Computed values

crystal, symmetry, system, theory, remark, result
TlSbF4, P21/c, -, DFT (r2SCAN), -, "single-axis rms displacement u_rms (Tl, 0 K) 0.049 Å; single-axis rms displacement u_rms (Sb, 0 K) 0.043 Å; single-axis rms displacement u_rms (F, 0 K) 0.079 Å"
monoclinic Sb2 Te5, "C2/m, monoclinic", electrons in the conduction band, HSE06+SOC, -, largest ratio of power factor to scattering time at room temperature with a thermopower of at least 100 μV/K in magnitude 5.3 ×10¹⁰ W/(m K² s); largest ratio of power factor to scattering time at 600 K with a thermopower of at least 100 μV/K in magnitude 22 ×10¹⁰ W/(m K² s)
rhombohedral Bi1 Fe1 O6 Sr1 Ti1, "R3, rhombohedral", absolute temperature 300 K, r2SCAN+U, -, grain-interior phonon thermal conductivity parallel to a at 100 nm grain size 2.1 W m⁻¹ K⁻¹; intragrain lattice thermal conductivity along b for a grain size of 100 nm 2.1 W m⁻¹ K⁻¹; intragranular κ_lat along the c axis (grain size 100 nm) 1.8 W m⁻¹ K⁻¹
GaAlO2, R-3m, -, r2SCAN+SOC, "The undoped crystal's own electrons and holes change the coefficient by 10 μV/K or more up to 10¹⁹ per cm³ at 300 K, up to 10²⁰ at 600 K and up to 10²⁰ at 900 K, and the second set's often at heavier doping and lower temperature too. Those values hang on the overlap, and on giving electrons and holes the same relaxation time. r2SCAN can close a real gap. HSE06 gives these bands a gap of 0.08 eV", relaxation-time-normalized electrical conductivity of the undoped crystal at room temperature 11 ×10¹⁸ per Ω m s; relaxation-time-normalized electrical conductivity of the undoped crystal at 600 K 20 ×10¹⁸ per Ω m s; relaxation-time-normalized electrical conductivity of the undoped crystal at 900 K 28 ×10¹⁸ per Ω m s